According to Stillinger-Weber (force field), HgZn4SeTe4 (Cm) (under an applied pressure of 4.5 GPa) has an atomic volume of 26.4 Å^3/atom.
At the PBEsol level, SrCaSn4O10 (P1) shows an average electron effective mass of 0.30 m0.
According to PBEsol, ScFeC2 (P4/nmm) has a cell parameter a of 3.310 Å, a c lattice constant of 7.230 Å, a mass density of 5.232 g/cm^3 and a mean nearest-neighbor separation of 1.755 Å.
According to PET-OMat-S (machine-learned potential), TaV3Pt4 (Pmm2) (remark: without LO-TO splitting) has a highest optical phonon frequency at Γ of 279 cm⁻¹.
According to mTASK, OII-hafnium dioxide (+1.5% equibiaxial strain in (001)) has an average electron effective mass of 0.95 m0.
At the HSE06 level, Hg2GeS4 (I-42m) shows a calculated minimum direct energy gap of 2.102 eV and a median ħω of optical transitions of 6.382 eV.
According to rVV10, C30H18 (C2/c) has an average electron effective mass of 1.20 m0.
At the r2SCAN level, Sr2IrNi (R3m) shows an electronic DOS in a window of about ±0.2 eV centered on the Fermi energy of 1.264 states/eV per atom and a mean Fermi velocity ⟨v_F⟩ of 2.282 10⁵ m/s.